DFT results

## Mo2C in Pbcn, interstitial S, S takes a site of C and pushes that atom out, under 1 bar each of H2S and H2, if no compound forms
PBEsol on rescaled r2SCAN geometries results
remark: not checked against measurements; the lowest interstitial has a host atom off its site, which may take a high barrier to reach; in the undisturbed crystal it would dissolve less, bind to vacancies more strongly and perhaps move faster
log₁₀ solubility of S (S/host atomic ratio) at 100 °C: -42.6
log₁₀ solubility of S (S/host atomic ratio) at 400 °C: -24.8
log₁₀ solubility of S (S/host atomic ratio) at 800 °C: -16.4

## Ta in Im-3m, no. 229, S interstitial defect, at 1 bar S2, assuming no compound formation
RPBE on rescaled r2SCAN geometries results
remark: not checked against measurements
log₁₀ solubility of S (S/host atomic ratio) at 800 °C: -2.6

## AlRh in Pm-3m, no. 221, S interstitial defect, at 1 bar S2, assuming no compound formation
r2SCAN meta-GGA results
remark: not checked against measurements; the small cell strains the interstitial, raising its energy
log₁₀ solubility of S (S/host atomic ratio) at 100 °C: -74.2
log₁₀ solubility of S (S/host atomic ratio) at 400 °C: -43.1
log₁₀ solubility of S (S/host atomic ratio) at 800 °C: -28.7